Computed values

[r2SCAN] RhPtGe2(100) (space group #31), film thickness 9.1 Å: work function = 4.76 eV
[PBEsol] ScAuZnAl (space group F-43m), (110) surface, 11.4 Å film: work function = 4.25 eV
[r2SCAN] Ag3CuIn3 (space group P63/mmc), (10-11) surface, 7.6 Å film: work function = 4.05 eV
[r2SCAN] Fe2CoNi3(11-20) (space group #164), film thickness 6.2 Å: work function = 4.15 eV
[r2SCAN] Fe3Si4(010) (space group #12), film thickness 7.2 Å: work function = 4.62 eV
[WC] Mg5Hf3(110) (space group #123), film thickness 8.8 Å: work function = 3.09 eV
[r2SCAN+rVV10] LaRhPtAl2(100) (space group #129), film thickness 8.7 Å: work function = 3.88 eV
[PBEsol] Pd4AuCu(101) (space group #123), film thickness 10.7 Å: work function = 4.96 eV
[r2SCAN] Ta2NbWC4 (space group R3m), (11-20) surface, 4.7 Å film: work function = 4.29 eV
[r2SCAN+D3(BJ)] SrZn2AlSi (space group I4mm), (100) surface, 6.4 Å film: work function = 3.68 eV
[HSE03] Mg5Bi (space group R32), (10-10) surface, 8.0 Å film: work function = 3.42 eV
[r2SCAN] TiTa2Nb2(110) (space group #12), film thickness 4.3 Å: work function = 4.08 eV
[HISS] Zr3C2O (space group C2/m), (010) surface, 9.8 Å film: work function = 2.50 eV
[r2SCAN] Ta5Mo(10-10) (space group #164), film thickness 8.0 Å: work function = 3.83 eV
[PBEsol] MgSnP, (10-11) film, about 8 Å thick (on the ordered crystal's own axes), with Pb for the outermost Sn: work function = 3.98 eV
[OFR2] Mg3PdIn, (001) film, film thickness ~9 Å, plane indexed on the ordered lattice: work function = 3.98 eV
[r2SCAN] Rh3Pt7, (100) film, t_film ≈ 14 Å, surface ∥ parent {110}_cubic, outermost Pt → Pd: work function = 4.64 eV
[HSE06] FeIr2Pd(11-20) (space group #160), film thickness 8.1 Å: work function = 4.60 eV
[r2SCAN] Pd6Sn2Si, (10-10) film, thickness: approx. 12 Å, indexing: ordered cell, substitution: Pt for outermost Pd: work function = 4.79 eV
[PBEsol] PuRu2Si2(100) (space group #139), film thickness 8.2 Å: work function = 4.41 eV
[EV93] IrNi3B2, (100) film, about 11 Å thick ({111} on the underlying cubic axes), with Co for the outermost Ir: work function = 4.04 eV
[HSEsol] Au3In3Sb (space group R-3), (11-20) surface, 8.3 Å film: work function = 4.31 eV
[PBEsol] TiIrO4, (110) film, film thickness ca. 9 Å, Miller indices {100} in the underlying tetragonal lattice, Se substitution at the outermost O positions: work function = 5.36 eV
[PBEsol] TiPdNiGa(110) (space group #216), film thickness 8.5 Å: work function = 4.34 eV
[HSE06] MgHf5Ir6(001) (space group #71), film thickness 6.5 Å (remark: doubtful): work function = 4.46 eV
[MS1] MgHfIr2(110) (space group #225), film thickness 11.2 Å: work function = 4.46 eV
[HSE06] MgAl2B6(10-10) (space group #191), film thickness 18.2 Å: work function = 5.12 eV
[LDA] Sr3Co2O4Cl2(101) (space group #139), film thickness 7.6 Å: work function = 4.23 eV
[r2SCAN+rVV10+SOC] IrGaAl4(010) (space group #141), film thickness 10.5 Å: work function = 4.61 eV
[LDA] Pt6Zn8Al(0001) (space group #148), film thickness 10.3 Å: work function = 4.19 eV
[r2SCAN] WPt12 (space group Im-3), (001) surface, 11.1 Å film: work function = 5.46 eV
[r2SCAN] Zr4Ag(110) (space group #87), film thickness 15.1 Å: work function = 3.35 eV